Interstitial cobalt (Co_i) in argutite (GeO2) (in the lowest-energy configuration along its migration path) was studied in DFT-PBEsol (remark: a rival form or path lies close; not checked against measurements), where its Ω_rel for q = +3 with EF at the valence-band maximum equals 15.4 Å^3 and its trace of the relaxation volume tensor for q = +3, EF at the CBM equals 40.1 Å^3.
The nitrogen–tin complex (N_O–Sn_Ga) in β-Ga2O3 (most favourable atomic arrangement for each defect charge) was studied in DD-r2SCAN (remark: the pair may not be bound; not checked against measurements), where its Ω_rel for q = +2 with EF at the valence-band maximum equals 9.9 Å^3, its trace of the relaxation volume tensor for q = +2, EF at the CBM equals 24.2 Å^3, its biaxial strain coefficient of the formation energy ((001) plane, tensile strain positive) in charge state +2, Fermi energy at the valence-band maximum equals -314 meV/% and its formation energy strain slope, uniaxial tension ∥ [100], q = +2, EF − E_VBM = 0 equals -138 meV/%.
The lanthanum–vacancy complex (La_Ca–V_F) in CaF2 (Fm-3m, #225) (most favourable atomic arrangement for each defect charge) was studied in DFT-r2SCAN (remark: not checked against measurements), where its relaxation volume of the defect with charge 0 equals 13.4 Å^3, its dE_f/dε for biaxial strain in the (001) plane, tension positive, q = 0 equals -108 meV/%, its dE_f/dε for uniaxial stress ∥ [110] (ε > 0 in tension, q = 0, min. over orientations) equals -31 meV/% and its rate of change of the formation energy with uniaxial-stress tensile strain along [110], q = 0, highest value over orientations equals -27 meV/%.
Mg on Ga's site next to S on As's site in zinc-blende GaAs (F-43m) (in its lowest form at each charge) was studied in DD-r2SCAN, where its relaxation volume of the defect with charge 0 equals 2.6 Å^3, its dE_f/dε for biaxial strain in the (001) plane, tension positive, q = 0 equals -14 meV/%, its dE_f/dε for uniaxial stress ∥ [110] (ε > 0 in tension, q = 0, min. over orientations) equals -8 meV/% and its rate of change of the formation energy with uniaxial-stress tensile strain along [110], q = 0, highest value over orientations equals -6 meV/%.
Within DFT-r2SCAN, Au on Si's site next to interstitial H in diamond cubic Si (Fd-3m) (in its lowest form at each charge) is found to have an Ω_rel for q = -1 with EF at the valence-band maximum of 5.0 Å^3, a trace of the relaxation volume tensor for q = -1, EF at the CBM of 7.8 Å^3, a minimum dE_f/dε over defect orientations for biaxial tensile strain in the (001) plane, q = -1, EF at the VBM of -66 meV/%, a largest (most positive) strain derivative of the formation energy among defect orientations, (001) biaxial tension, charge state -1, Fermi level at the valence band maximum of -24 meV/%, a minimum ∂E_form/∂ε over orientations, uniaxial tension along [110] with lateral relaxation, charge state -1, Fermi level at Ev of -79 meV/% and a max ∂E_form/∂ε for [110] uniaxial stress, tension positive, maximum taken over orientations, charge state q = -1, εF = VBM of 17 meV/%.
Within DFT-r2SCAN, interstitial boron (B_i) in TiSi2 (Cmcm, #63) (energetically preferred site, B with 3 Si and 2 Ti neighbors) (remark: rough, from a coarse k-mesh) is found to have a V_rel of 12.1 Å^3.
Within DFT-r2SCAN, O at a vacancy of Al near Al on Zr's site in Zr4Al3 (P6/mmm, #191) (substituting one 2d Zr atom) is found to have a relaxation volume V_rel calculated with a supercell of 189 lattice sites of -6.4 Å^3, a distance from the point-defect atom to the closest zirconium atom of 2.04 angstrom and a Q_Bader(O), defect atom of -1.36 e.
Be on Al's site next to O on As's site in zinc-blende AlAs (F-43m) (in its lowest form at each charge) was studied in DFT-HSE06 (remark: not checked against measurements), where its relaxation volume of the defect with charge 0 equals -30.0 Å^3, its dE_f/dε for biaxial strain in the (001) plane, tension positive, q = 0 equals 149 meV/%, its dE_f/dε for uniaxial stress ∥ [110] (ε > 0 in tension, q = 0, min. over orientations) equals 23 meV/% and its rate of change of the formation energy with uniaxial-stress tensile strain along [110], q = 0, highest value over orientations equals 123 meV/%.